{"formula": "Cu diffusion along the coincidence interface of Ru(0001) with two sheets of graphene", "case": "graphene strained by -1% and -1% to fit a 13:16 surface-cell match at 13.9° rotation", "xc": "r²SCAN+rVV10", "remark": "the same calculation in r2SCAN missed its lab check; an idealized interface", "relative stability of substitutional Cu (energy above the lowest-energy Cu state there) [eV]": 0.00, "energy difference between the substitutional Cu–vacancy pair on Ru sites and the most stable state of Cu there [eV]": 1.09}